Simulation summary

Crystal; Symmetry; System; Theory; Remark; Result
ordered Hf0.5Zr0.5O2; Pc; Y on the Zr site (Y_Zr), overall spin moment 1 μB when the defect charge is 0, 0 μB when it is -1; HSE; "the same atoms are lower as another defect; the host also self-traps holes; such energies were too low in their lab check"; vertical photoionization energy (hole release from charge 0) 1.93 eV
monoclinic HfO2; P2_1/c; Sr-vacancy pair (Sr_Hf–v_O), 3-fold Hf-coordinated O site, mean distance 2.08 Å, total magnetic moment 1 μB for q = -1 and 0 μB for q = -2; r²SCAN; such energies were too low in their lab check; vertical photoionization energy (electron release from charge -2) 1.32 eV